Calculated properties

Compound, Space group, System, Functional, Calculated energy band gap [eV], experiment
NaCl, P63/mmc, -, HSE06@PBE, 6.10, "NaCl (NaCl structure, Fm-3m): band gap = 8.6 eV"
C₄Ta₃V, P2₁/m, "+2% biaxial strain in (001), no Poisson relaxation", LAK, 0.00, -
Ti2N2O, Cmc21, -, revTPSS, 2.23, -
cubic tricesium antimonide, Fm3̄m, -3% [110] uniaxial strain, PBE, 0.59, "unstrained Cs3Sb (DO3, Fm-3m): band gap = 1.6 eV"
wurtzite GaN, P63mc, -, r²SCAN, 2.30, band gap = 3.4 eV (bulk)
BeSrF4, Pmmn, -, RPBE, 7.56, -
ordered In₀.₅GaAl₀.₅O₃, Cm, -, PBEsol, 1.84, -
spinel zinc orthosilicate, -, fixed Ni₂SiO₄ cell, PBEsol, 2.89, "unstrained Zn2SiO4 (willemite, R-3): band gap = 5.4 eV"
BN₂Sc, P6̄2m, fixed AlBN₂ cell, LDA, 0.00, -
double perovskite barium lutetium tantalate, -, -, r²SCAN, 3.93, -
GeMnPt, P6₃/mmc, -, PBE, 0.00, -
ClHLi₂O, Pnma, "+2.4% biaxial strain in (001), no Poisson relaxation", PBE, 5.41, -
ordered Sn₀.₅Ge₀.₅N, Ima2, ε_biax = +3% in the (010) plane, GW (G0W0@PBE), 1.65, -
GeSb₂Se₂Te₂, I4̄m2, under 4 GPa pressure, r2SCAN+rVV10, 0.00, -
BrO₃, -, 2D slab, HSE06@PBE, 2.59, -
BaCsSb₄, Pm, -, PBE+D3, 0.00, -